First-principles data

We ran r²SCAN+rVV10 on cubic Rb2Te (111)/X1-La2SiO5 (100) and found that its work of separation is 0.564 J/m², its shortest distance across is 2.75 Å and its interface dipole is -0.760 eV. When Fm-3m LiI(100) on P21/c As2Se3(010) is calculated with r²SCAN+rVV10 with HSE06 band edges, the valence offset (film less substrate) is -0.502 eV and the conduction offset (film less substrate) is 2.50 eV.